Computed values

crystal & space group & theory & remark & formation energy referenced to the Pm-3m phases of YZn and CuZn [meV/atom] \\
\hline
CuYZn₂ & Fm-3m, cubic & PBE & doubtful: the cell and its end members may not have kept one structure & -2.086 \\